## silicon, point defect Ruᵢ, charge +1, spin 1/2, about D2d symmetry, nucleus: Si with 4 Si at 2.33 to 2.40 Å and 1 Ru at 2.44 Å, 2.44 Å from the atom with the most spin, mean of 4 alike
DD-PBE0 on HSE06 geometries results
spin density integrated over the atom's Voronoi cell: 0.060 electrons

## quartz (silica) (space group P3₂21), point defect Cuᵢ, charge 0, spin 1/2, about C2 symmetry, nucleus: Si with 4 O at 1.64 to 1.71 Å and 1 Cu at 2.33 Å, 2.33 Å from the atom with the most spin
r2SCAN on HSE06 geometries results
remark: this charge is never the stable one
spin density integrated over the atom's Voronoi cell: 0.176 electrons